Computed values

WC run on TaCrC2 (space group P4/mmm, tetragonal), on the lattice of TaMoC2 finished: net magnetic moment = 0.6 μB per atom